DFT results

[DFT-PBEsol] TiNb4C4 (I4/m), (001) surface: surface energy per unit area = 2.02 J/m^2
[r2SCAN+rVV10] Sr2Sn (Pnma), (102) surface: surface energy per unit area = 0.74 J/m^2
[DFT-r2SCAN] hexagonal Pd₂Ge (P6̄2m), (112̄1) face: surface energy per unit area = 1.27 J/m^2
[RPBE] orthorhombic Pd₄ZnSi (Pnma), (110) face: surface energy per unit area = 1.14 J/m^2
[DFT-r2SCAN] monoclinic Ag₁₆In₁₅AlSe₁₆S₁₆ (C2), (021) face: surface energy per unit area = 0.43 J/m^2
[DFT-r2SCAN] tetragonal MgTi₄Co₅ (P4/mmm), (110) face: surface energy per unit area = 2.24 J/m^2
[DFT-r2SCAN] trigonal SrZrTeO₆ (P312), (112̄2) face: surface energy per unit area = 0.98 J/m^2
[DFT-r2SCAN] hexagonal Zr₄AlN₂ (P6₃/mmc), (101̄0) face: surface energy per unit area = 1.78 J/m^2
[r2SCAN+rVV10] monoclinic GeC₆As₂H₁₈Cl₄ (P2₁/c), (100) face: surface energy per unit area = 0.12 J/m^2
[DFT-r2SCAN] orthorhombic sodium peroxide (Na₂O₂) (Immm), (013) face: surface energy per unit area = 0.51 J/m^2
[DFT-r2SCAN] monoclinic Na₇Sr₈Mn₈SnH₄₈ (Cm), (100) face (remark: may be polar): surface energy per unit area = 0.38 J/m^2
[DFT (LDA)] CaZrN2 (R-3m), (10-14) surface: surface energy per unit area = 1.20 J/m^2
[DFT-r2SCAN] cubic Pr₃InO (Pm3̄m), (110) face: surface energy per unit area = 1.19 J/m^2
[DFT-r2SCAN] orthorhombic ZrNb₂C₃ (Immm), (010) face: surface energy per unit area = 1.60 J/m^2
[DFT-r2SCAN] Pb16Zr12Ti3OsO48 (P1), (010) surface: surface energy per unit area = 1.16 J/m^2
[DFT-r2SCAN] orthorhombic Ca₂ScGaO₅ (Ima2), (010) face: surface energy per unit area = 1.18 J/m^2